Task: estimate the DFT (r2SCAN) result for O trapped at a vacancy of Si in TiSi [Pnma] (O next to 5 Ti) (remark: not checked against measurements).
Answer: binding energy of interstitial oxygen to the vacancy excluding ZPE (positive for attraction) 3.22 eV and binding energy E_b between the vacancy and the O interstitial (zero-point vibrations included, positive if binding is favourable) 3.24 eV

Task: estimate the RPBE on rescaled r2SCAN geometries result for O trapped at a vacancy of Rh in RhAl [Pm-3m] (O next to 4 Al and 1 Rh) (remark: not checked against measurements).
Answer: binding energy of interstitial oxygen to the vacancy excluding ZPE (positive for attraction) 2.13 eV and O–vacancy binding energy (relative to interstitial O, positive for attraction, with r2SCAN ZPE correction) 2.15 eV

Task: estimate the DFT (r2SCAN) result for oxygen trapped by the iridium vacancy in AlIr [No. 221] (O next to 4 Al and 1 Ir) (remark: not checked against measurements; the real crystal is probably full of vacancies, unlike this ideal one).
Answer: binding energy of interstitial oxygen to the vacancy excluding ZPE (positive for attraction) 2.79 eV and binding energy E_b between the vacancy and the O interstitial (zero-point vibrations included, positive if binding is favourable) 2.83 eV

Task: estimate the RPBE on rescaled r2SCAN geometries result for oxygen trapped by the iridium vacancy in iridium monosilicide [No. 62] (O next to 2 Si and 1 Ir) (remark: not checked against measurements).
Answer: binding energy of interstitial oxygen to the vacancy excluding ZPE (positive for attraction) 2.23 eV and O–vacancy binding energy (relative to interstitial O, positive for attraction, with r2SCAN ZPE correction) 2.24 eV

Task: estimate the PBEsol on rescaled r2SCAN geometries result for oxygen trapped by the ruthenium vacancy in ruthenium monosilicide [No. 221] (O next to 2 Si and 1 Ru) (remark: not checked against measurements).
Answer: binding energy of interstitial oxygen to the vacancy excluding ZPE (positive for attraction) 2.55 eV and O–vacancy binding energy (relative to interstitial O, positive for attraction, with r2SCAN ZPE correction) 2.57 eV

Task: estimate the RPBE on rescaled r2SCAN geometries result for the O–vacancy complex in zirconium [No. 194] (O next to 5 Zr) (remark: not checked against measurements; a site further from the vacancy may bind it more).
Answer: binding energy of interstitial oxygen to the vacancy excluding ZPE (positive for attraction) 0.06 eV and O–vacancy binding energy (relative to interstitial O, positive for attraction, with r2SCAN ZPE correction) 0.06 eV

Q: What does DFT (r2SCAN) give for oxygen trapped by the aluminum vacancy in AlTiN2 [No. 141] (O next to 2 Al and 3 Ti and 1 N, host N displaced off the lattice sites) (remark: not checked against measurements; a site further from the vacancy may bind it more; the lone vacancy reconstructs, with one Ti atom moved from its own site to a site of Al)?
A: The binding energy of interstitial oxygen to the vacancy excluding ZPE (positive for attraction) is -0.16 eV and the binding energy E_b between the vacancy and the O interstitial (zero-point vibrations included, positive if binding is favourable) is -0.17 eV.

Q: What does DFT (r2SCAN) give for oxygen trapped by the molybdenum vacancy in AlMo3 [No. 223] (O next to 1 Al and 3 Mo) (remark: not checked against measurements)?
A: The binding energy of interstitial oxygen to the vacancy excluding ZPE (positive for attraction) is 2.18 eV and the binding energy E_b between the vacancy and the O interstitial (zero-point vibrations included, positive if binding is favourable) is 2.22 eV.